First-principles data

With the Bethe-Salpeter equation (on r2SCAN's bands), we obtain for Bi2SnO5 (bismuth tin oxide) in Pnma, No. 62 a BSE binding energy of the lowest singlet exciton of 0.302 eV and an energy difference ΔE between the first non-dark singlet state and the lowest singlet state of 0.000 meV.